Simulation summary

At the rev-vdW-DF2 level, Ga5AlPSb5 (P1) shows a calculated HOMO-LUMO gap of 0.000 eV.

According to rVV10, a neutral lithium interstitial in Hf4S3Se4Te (Pm) (24-atom host supercell) has a calculated HOMO-LUMO gap of 0.000 eV.

At the HSE12 level, the neutral tellurium vacancy (next to 6 Pb) in Pb3SnSe2Te2 (P4mm) (32-atom host supercell) shows a calculated HOMO-LUMO gap of 0.000 eV.

At the DFT-HSE06 level, Ca substituting for V in YVO4 (I41/amd) (1 in 6) shows a calculated HOMO-LUMO gap of 1.835 eV, a net spin magnetization integrated over the cell of 1 Bohr magnetons and a max. atomic spin moment m_s of 0.680 Bohr magnetons.

According to DFT-PBEsol, a substitutional vanadium impurity at the cadmium site in Cu2CdSiS4 (Pmn2_1) (sublattice concentration 1/4) has a calculated HOMO-LUMO gap of 0.197 eV.

According to DFT-HSE06, a substitutional tantalum impurity at the silver site in AgInTe2 (I-42d) (dopant: Ta, 12.5%) (remark: doubtful: the moment doesn't fit the electron count, so bands are partly filled on this k-mesh) has a calculated HOMO-LUMO gap of 0.000 eV, a net spin magnetization integrated over the cell of 1.75 Bohr magnetons and a max. atomic spin moment m_s of 1.055 Bohr magnetons.

According to DFT-r2SCAN, a substitutional germanium impurity at the arsenic site (site 2 of 3) in Ga7P4As3 (Cm) (sublattice concentration 1/9) has a calculated HOMO-LUMO gap of 0.000 eV.

According to DFT-HSE06, La3CrAlS7 (P6_3) has a calculated HOMO-LUMO gap of 1.809 eV and a max. atomic spin moment m_s of 3.598 Bohr magnetons.

According to r²SCAN+rVV10, the neutral phosphorus vacancy (site 1 of 3) in In8P3As4Sb (R3m) (48-atom host supercell) has a calculated HOMO-LUMO gap of 0.000 eV.

According to DFT-PBEsol, a substitutional iron impurity at the aluminum site in monoclinic AlNbO4 (C2/m) (dopant: Fe, 25%) has a calculated HOMO-LUMO gap of 0.895 eV.

According to DFT-PBEsol, Sb substituting for Se in Hg2SeTe (P-4m2) (1 in 8) has a calculated HOMO-LUMO gap of 0.000 eV.

At the DFT-HSE06 level, the neutral germanium vacancy (site 5 of 13) in SnGe13 (Cm) (42-atom host supercell) shows a calculated HOMO-LUMO gap of 0.000 eV.

According to DFT-HSE06, a substitutional phosphorus impurity at the sulfur site (site 3 of 5) in Mg3Cd3S5Te (Cm) (sublattice concentration 1/15) has a calculated HOMO-LUMO gap of 0.000 eV.

According to r²SCAN+D3(BJ)-ATM, the neutral zirconium vacancy in NaBiZr2O6 (C2/m) (30-atom host supercell) has a calculated HOMO-LUMO gap of 1.571 eV.

At the DFT-PBEsol level, a neutral Mn interstitial in CaMnF6 (P312) (24-atom cell) shows a calculated HOMO-LUMO gap of 0.000 eV.

At the DFT-r2SCAN level, the neutral oxygen vacancy (site 2 of 3) in Rb4K2Fe2O5 (Cm) (26-atom host supercell) (remark: doubtful) shows a calculated HOMO-LUMO gap of 0.573 eV.

At the TM level, a substitutional magnesium impurity at the titanium site in D019 Ti3Al (sublattice concentration 1/18) shows a calculated HOMO-LUMO gap of 0.000 eV.

At the DFT (LDA) level, YScAlN3 (P3m1) shows a calculated HOMO-LUMO gap of 0.028 eV.

At the SCAN+rVV10 level, the neutral indium vacancy in InGaAl2N4 (Amm2) (32-atom host supercell) shows a calculated HOMO-LUMO gap of 0.443 eV.

At the AM05 level, a neutral N vacancy (next to 4 Al) in InAl5N3As3 (Cm) (36-atom cell) shows a calculated HOMO-LUMO gap of 0.000 eV.

At the DFT-HSE06 level, Ti substituting for Al (site 2 of 3) in In2Ga3Al3P8 (Pm) (1 in 6) shows a calculated HOMO-LUMO gap of 1.541 eV, a net spin magnetization integrated over the cell of 1 Bohr magnetons and a max. atomic spin moment m_s of 0.822 Bohr magnetons.

According to rVV10, a substitutional lead impurity at the indium site in InGeTe (R-3m) (sublattice concentration 1/8) has a calculated HOMO-LUMO gap of 0.000 eV.

According to DFT-HSE06, a neutral Se vacancy (site 2 of 2) in Pb8SSe6Te (Cmmm) (32-atom cell) has a calculated HOMO-LUMO gap of 0.000 eV.

According to optB88-vdW, Sb substituting for S in 1T-TiS2 (P-3m1) (1 in 18) has a calculated HOMO-LUMO gap of 0.000 eV.

According to DFT-r2SCAN, Fe substituting for Sn (7-fold site) in Ru3Sn7 (Im-3m) (1 in 28) (remark: doubtful: the moment doesn't fit the electron count, so bands are partly filled on this k-mesh) has a calculated HOMO-LUMO gap of 0.000 eV.

According to DFT-r2SCAN, a substitutional cobalt impurity at the nickel site in ScNi2B (P3_212) (sublattice concentration 1/18) has a calculated HOMO-LUMO gap of 0.000 eV.

According to rev-vdW-DF2, Sn2Ge2Si3 (P1) has a calculated HOMO-LUMO gap of 0.052 eV.

At the DFT-r2SCAN level, Li substituting for Zr in c-Zr3N4 (I-43d) (1 in 12) shows a calculated HOMO-LUMO gap of 0.000 eV.

According to DFT (LDA), the neutral copper vacancy in TlCuSe (P4/nmm) (24-atom host supercell) has a calculated HOMO-LUMO gap of 0.000 eV.

According to GW (G0W0 from r²SCAN), a neutral C-on-N antisite in HgZnC4N4S4 (P1) (28-atom cell) has a calculated HOMO-LUMO gap of 2.334 eV.

According to B1WC, a substitutional nitrogen impurity at the arsenic site (site 6 of 6) in In2Ga2PAs3 (Pm) (sublattice concentration 1/12) has a calculated HOMO-LUMO gap of 0.168 eV.

At the DFT-HSE06 level, a neutral native silicon interstitial in SnSi2As4 (P-42m) (28-atom host supercell) shows a calculated HOMO-LUMO gap of 0.000 eV.